First-principles data

crystal; space group; case; theory; remark; result
Sb4P3O16Se; Cm; -; vdW-DF-cx; the magnetic order is undecided; "largest local moment 0.35 μ_B; saturation magnetization 0.03 T"
InNaTe2; I4/mcm, #140; neutral V(Te); r²SCAN+rVV10 with the RPA's correction; -; RPA-corrected tellurium vacancy formation energy 2.14 eV
ScFeIr; Imma; -; r2SCAN; -; bulk modulus 171 GPa
hexagonal CdS; -; -; r2SCAN; no self-trapped carrier was found; hole self-trapping energy 0.00 eV